Compound; Space group; System; Method; Remark; Result
beta-nickel pyrophosphate; -; -; r2SCAN+U; -; formation energy -2.09 eV/atom
magnesium tin oxide Mg2Sn3O8; P6_3mc; (11-20) surface plane, O termination above half a layer of Sn2O2 and Mg2SnO4, from the bulk band edges; DFT (r2SCAN); -; electron affinity 4.08 eV
sodium chromium oxide NaCr3O8; C2/m; (112) surface plane, O termination above O, from the bulk band edges; hybrid DFT (HSE06); -; IP 8.37 eV
Ra2In2O5; Ima2; Dy on In's site, site 4a at 0 0 0.5, in the growth that favours it most; r2SCAN with HSE06 band edges; Its formation energy is below zero at every Fermi level, so either the crystal takes up this defect in bulk, or a competing phase that would limit it isn't listed; "formation energy at the VBM for charge state +2 0.52 eV; formation energy at the VBM for charge state +1 -0.47 eV; formation energy at the VBM for charge state 0 -0.34 eV"
La2O2Se; P-3m1; Tm on La's site; r2SCAN with HSE06 band edges; -; "unpaired electron count excluding 4f shells at charge +1 1; unpaired electron count excluding 4f shells at charge 0 0.00; unpaired electron count excluding 4f shells at charge -1 1"
barium gallium nitride Ba3Ga2N4; Pnna; (111) surface plane, Ga termination above Ba, from the bulk band edges; DFT (r2SCAN); -; IP 2.02 eV
YPSe3S; P-1; point defect Zr_Y; r2SCAN+rVV10 with HSE06 band edges; -; "unpaired electron number in the q = +1 state 0.00; unpaired electron number in the q = 0 state 1; unpaired electron number in the q = -1 state 0.00"
La3AgSiS7; P6_3; point defect V_Si; r2SCAN with HSE06 band edges; further charges may be stable; "(−2/−4) defect level above the top of the valence band 2.02 eV; (−2/−4) defect level below the bottom of the conduction band 0.78 eV"
Cu3O2; R-3m; (11-20) surface, ending in half a plane of Cu over CuO2; DFT (r2SCAN); -; tensile surface stress τ averaged over in-plane directions -1.0 N/m
CdAlAsSe; R3m; point defect C_As; DD-RSH-CAM; -; "(0/−1) defect level above the top of the valence band 0.07 eV; (0/−1) defect level below the bottom of the conduction band 2.27 eV"
PbGe(PO4)2; C2/c; (111) surface plane, 2 O termination above Pb, from the bulk band edges; hybrid DFT (HSE06); -; IP 8.94 eV
lead sulfide Pb6S5; C2/m; (131) surface plane, Pb6S5 termination above Pb6S5; r2SCAN+rVV10; -; tensile surface stress τ averaged over in-plane directions -0.2 N/m